Computed values

formula  symmetry  system  method  remark  hole mass (harmonic mean over directions) [m_e]
Pb6SSe3Te2  No. 6  under uniaxial strain of +1.5% in the [001] direction  DFT-PBEsol  doubtful: the gap is so narrow that the bands may be inverted  0.106
LaScO3 (lanthanum scandate)  No. 156  -  DFT-PBEsol  -  1.968
SbBN2  No. 164  -  optB86b-vdW  -  0.592
cubic cesium antimonide  No. 225  -  DFT-PBE  -  0.771